DFT results

YAsTe [Pnma] was studied in r²SCAN, where its D$_{calc}$ equals 6.33 g/cm^3, its ΔE vs. competing phases equals -13 meV per atom and its cohesive energy per atom equals 4.45 eV per atom. Mg3Ag4 [I4/mmm] was studied in r²SCAN, where its D$_{calc}$ equals 6.69 g/cm^3, its ΔE vs. competing phases equals 9 meV per atom, its cohesive energy per atom equals 2.55 eV per atom and its electronic density of states at the Fermi level N(E$_F$) equals 0.27 per eV per atom.